Simulation summary

## theta-Al₂O₃, magnesium dopant on an aluminum site (Mg_Al), charge +1, spin 1, on the Al site with 6 O at a mean 1.93 Å, about Cs symmetry, nucleus: Al with 4 O at 1.73 to 1.83 Å, 1.83 Å from the atom with the most spin, mean of 2 alike
HSE results
²⁷Al nuclear quadrupole coupling constant (NQCC): 10.3 MHz
ηQ: 0.38
Voronoi spin population of the atom: -0.003 electrons
net s-electron spin within the atom's projector augmented-wave sphere: -0.003 electrons
integrated p spin density inside the atomic PAW sphere: -0.005 electrons
atomic d spin population ρd (PAW sphere): 0.001 electrons